We ran DFT (r2SCAN) on Sc6PdIn3 (P21/m) and found that its formation energy is -0.51 eV per atom.
We ran DFT (r2SCAN) on Ba2AgGa (P4/mmm) and found that its formation energy is -0.30 eV per atom.
When trigonal NiAlIrO6 (P-31c) is calculated with r2SCAN+U, the formation energy is -1.50 eV per atom.
We ran DFT (r2SCAN) on tetragonal La2Mg17Ru4 (I-42m) and found that its formation energy is -0.11 eV per atom.
When trigonal Ni13ZnGe8 (P3_121) is calculated with DFT (r2SCAN), the formation energy is -0.26 eV per atom.
We ran DFT (r2SCAN) on orthorhombic Mn2Pd5Ge (Pbam) and found that its formation energy is -0.51 eV per atom.
When hexagonal YSc2Mg6 (P6/mmm) is calculated with DFT (r2SCAN), the formation energy is -0.02 eV per atom.
When monoclinic U2Np3NbN6 (C2/m) is calculated with DFT (r2SCAN), the formation energy is -1.52 eV per atom.
We ran DFT (r2SCAN) on hexagonal RbZn4SbO7 (P6_3mc) and found that its formation energy is -1.70 eV per atom.
We ran DFT (r2SCAN) on orthorhombic TiMoGe4 (Cmmm) and found that its formation energy is -0.17 eV per atom.
We ran r2SCAN+U on triclinic MgCoO(PO4) (P-1) and found that its formation energy is -2.29 eV per atom.
When LiTmNiSn (F-43m) is calculated with DFT (r2SCAN), the formation energy is -0.62 eV per atom.